Calculated properties

Ge9Si7 (No. 8) | DFT (r2SCAN) | calculated largest spacing between adjacent energy levels near the Fermi level: 0.713 eV | calculated E_gap (HOMO-LUMO): 0.713 eV